Simulation summary

r2SCAN gives ZrCuAuAl (space group P6̄m2) a wavelength of the dip in R(λ) of 420 nm and a minimum reflectance of the dip of 44 %.
r2SCAN predicts that SmRh₂Si₂ (space group I4/mmm) has a wavelength of the dip in R(λ) of 440 nm and a minimum reflectance of the dip of 37 %.
r2SCAN predicts that Ba₂RhPtSn₄ (space group Amm2) has a wavelength of the dip in R(λ) of 490 nm and a minimum reflectance of the dip of 39 %.
r2SCAN predicts that LaY₂Ni (space group P4/mmm) has a wavelength of the dip in R(λ) of 570 nm and a minimum reflectance of the dip of 58 %.
r2SCAN gives ScPt2In7 (space group I4/mmm) a wavelength of the dip in R(λ) of 460 nm and a minimum reflectance of the dip of 58 %.
r2SCAN predicts that Sc₃OsZn₂ (space group Cmmm) has a wavelength of the dip in R(λ) of 390 nm and a minimum reflectance of the dip of 46 %.
r²SCAN+rVV10 gives BaNiSb (space group P213) a wavelength of the dip in R(λ) of 410 nm and a minimum reflectance of the dip of 26 %.
r2SCAN predicts that Nb₈Ga (space group Fmmm) has a wavelength of the dip in R(λ) of 390 nm and a minimum reflectance of the dip of 49 %.